First-principles data

monoclinic ScIn2AlN4 (space group C2/m) by DFT (PBEsol) (remark: without LO-TO splitting) -> top zone-centre optical mode 618 1/cm